cobalt(II) selenide(10-10) surface in P63/mmc, no. 194, 6.2 Å thick layer | SevenNet-0 (machine-learned potential) | surface energy γ: 0.33 J/m^2
beta-gallium oxide(001) surface in C2/m, no. 12, 16.8 Å thick layer | r2SCAN meta-GGA (remark: doubtful: it includes the strain energy of another functional's geometry) | surface energy γ: 1.35 J/m^2
ordered W0.5Mo0.5O2(010) surface in Cmmm, no. 65, 3.5 Å thick layer | DFT (PBEsol) | surface energy γ: 1.50 J/m^2
Co2FeWP2(100) surface in Pmn21, no. 31, 5.4 Å thick layer | DFT (PBEsol) | surface energy γ: 2.55 J/m^2
NaBi in P4/mmm, (110) surface, 12.0 Å film | DFT (PBEsol) | surface energy γ: 0.36 J/m^2
SnTiSr2O6(100) surface in I4/m, no. 87, 8.5 Å thick layer | PET-MAD-S 1.6 (machine-learned potential) | surface energy γ: 1.29 J/m^2
B2 AgSc(110) surface, 7.2 Å thick layer | DFT (PBE) (remark: doubtful: it includes the strain energy of another functional's geometry) | surface energy γ: 1.14 J/m^2
galena (lead sulfide), (001) surface, 11.8 Å thick layer | vdW-DF-C09 (remark: doubtful: it includes the strain energy of another functional's geometry) | surface energy γ: 0.46 J/m^2
hexagonal nickel(II) telluride(10-10) surface, 13.8 Å thick layer | CHGNet 0.3.0 (machine-learned potential) | surface energy γ: 0.32 J/m^2
AlP in R-3m, (0001) surface, 6.6 Å film | DFT (PBEsol) | surface energy γ: 0.81 J/m^2
RuAl in P213, (001) surface, 9.5 Å film | DFT-LDA | surface energy γ: 2.51 J/m^2
Al3P2As in Imm2, (010) surface, 5.9 Å film | r2SCAN meta-GGA | surface energy γ: 1.09 J/m^2
Mo2W3Nb2(100) surface in C2/m, no. 12, 4.9 Å thick layer | PET-OMat-S (machine-learned potential) | surface energy γ: 2.85 J/m^2
rock-salt titanium nitride(110) surface in Fm-3m, no. 225, 7.4 Å thick layer | DFT (PBEsol) | surface energy γ: 3.06 J/m^2
NiCu in P4/nmm, (001) surface, 7.0 Å film | EAM (force field) | surface energy γ: 2.24 J/m^2
gamma''-NbNi3(100) surface, 7.3 Å thick layer | PET-OMat-S (machine-learned potential) | surface energy γ: 2.50 J/m^2